First-principles data

Rb3Mn2Br7 [I4/mmm] was studied in r2SCAN+U, where its calculated smallest direct gap equals 3.97 eV. Within r2SCAN+rVV10, KMg2Cd2P3 [No. 166] is found to have a calculated smallest direct gap of 1.14 eV. KCaMoF5 [Pmmm] was studied in r2SCAN+U, where its calculated smallest direct gap equals 3.09 eV. Within HSEsol, Li4BaSrTe4 [P4/mmm] is found to have a calculated smallest direct gap of 1.89 eV, a crystallographic density D_x of 4.75 g/cm3 and a decomposition energy (negative if stable) of 61 meV per atom. Within HSE, LiBe2P2N5 [Cmc21] is found to have a calculated smallest direct gap of 6.39 eV. Within r2SCAN+U, MnTcO4 [No. 2] is found to have a calculated smallest direct gap of 0.54 eV. Within r²SCAN, TlSbSe2 [No. 166] is found to have a calculated smallest direct gap of 0.06 eV. Experimentally, TlSbSe2 (monoclinic, P21) has a band gap of 0.82 eV (single crystal). Cs2TlGaTe4 [I-42m] was studied in r²SCAN, where its calculated smallest direct gap equals 1.28 eV.